Computed values

We ran r2SCAN+rVV10//rev-vdW-DF2 on the reaction Rh(acac)(CO)2* → Rh(acac)(CO)* + CO* on Rh(111) precovered with 10.2 O per nm² (1.57 nm² cell, acac: acetylacetonate) (remark: the same calculation in rev-vdW-DF2 missed its lab check on clean surfaces' barriers; any barrier to entering the layer is left out; DFT didn't follow the whole path; the slab's lower magnetic state isn't used) and found that its transition-state energy referenced to the vapour-phase reactant is -1.22 eV.
We ran RPBE//rev-vdW-DF2 on SiF3I_ads → SiF2I_ads + F_ads on silicon-terminated tetragonal MoSi2(112) (remark: only an estimate, as no saddle converged) and found that its transition-state energy referenced to the vapour-phase reactant is 1.12 eV.
When the surface reaction SiH3OC(CH3)(CHC(CH3)(O))(ads) → acac(ads) + SiH3(ads) on CsCl-type RuSi(110) with Ru/Si termination (acac: acetylacetonate) is calculated with r2SCAN+rVV10//rev-vdW-DF2 (remark: the same calculation in rev-vdW-DF2 missed its lab check; it probably has a faster way to split), the transition-state energy referenced to the vapour-phase reactant is -1.48 eV.
When the reaction MoCp(CO)2(NO)* → Mo(cyclo[CCHCHCHCH])(CO)2(NO)* + H* on Mo(110) precovered with 1.1 (Cp) per nm² (1.75 nm² surface supercell) is calculated with optB88-vdW//rev-vdW-DF2 (remark: the same calculation in rev-vdW-DF2 missed its lab check on clean surfaces' barriers; the barrier may be too high, as the path starts above the reactants' lowest state), the transition-state energy referenced to the vapour-phase reactant is -3.82 eV.